dried a-SiO₂ slab with a free OH coverage of 1.4 nm⁻² and strained Si exposed at the surface, C atom (in C5H7O2; bonded to 3 H and C; C-C 1.48 Å) of reacted acetylacetone (enol) (split into C5H7O2 (on Si) and H (on O)), at a coverage of 0.69/nm²
functional: HSE06 ΔSCF on r2SCAN+rVV10 geometries
remark: its lab check passed, but had no case like this; one small patch, and a learned potential made the glass; the surface is metastable, as it has a lower form; other products may be lower
BE(C 1s) relative to E_vac of the surface prior to adsorption (single-line experimental calibration): 291.86 eV